First-principles data

Within r²SCAN, In4N2PAs in Amm2 is found to have a crystallographic density D_x of 5.918 g/cm³, an average nearest-neighbor distance ⟨d_NN⟩ of 2.301 Å, a unit-cell edge length a of 7.860 Å, a unit-cell parameter b of 7.773 Å and a unit-cell parameter c of 10.90 Å.
V3Ni in Pm-3n was studied in MEAM (force field), where its average volume per atom equals 13.1 Å³ per atom.
Within HSE06, HfMo5 in Cmmm (on the lattice of TiMo5) is found to have a calculated bandgap energy of 0.00 eV.
Within r²SCAN, hexagonal calcium platinum boride CaPt6B2 in P6/mmm (at 3 GPa) is found to have an average volume per atom of 16.1 Å³ per atom.